AlSiCN (space group P3m1); r2SCAN meta-GGA; density: 3.24 g cm⁻³; energy relative to competing phases: 38 meV atom⁻¹; E<sub>coh</sub>: 6.09 eV/atom